Calculated properties

Formula	Symmetry	Case	Functional	Result
alpha-quartz SiO2	P3221	C on O's site next to Ga on Si's site, charge -1, spin 1, about C1 symmetry, nucleus: O with 2 Si at 1.61 to 1.62 Å, 3.1 Å from the atom with the most spin	HSE06	isotropic ¹⁷O hyperfine coupling a -2.81 MHz; axial ¹⁷O hyperfine coupling b (A∥ = a + 2b) -1.41 MHz; quadrupole coupling eQVzz/h of ¹⁷O -5.56 MHz; field-gradient asymmetry η 0.17; net spin on the atom (in its Voronoi cell) 0.021 electrons; net s spin on the atom (in its PAW sphere) 0.001 electrons
monoclinic HfO2	P21/c, monoclinic	W_i, charge -1, spin 1/2, about C1 symmetry, nucleus: O with 1 W at 2.11 Å and 3 Hf at 2.11 to 2.17 Å, 2.11 Å from the atom with the most spin	PBEsol on HSE06 geometries	isotropic ¹⁷O hyperfine coupling a -1.51 MHz; axial ¹⁷O hyperfine coupling b (A∥ = a + 2b) -6.45 MHz; quadrupole coupling eQVzz/h of ¹⁷O -2.29 MHz; net spin on the atom (in its Voronoi cell) 0.055 electrons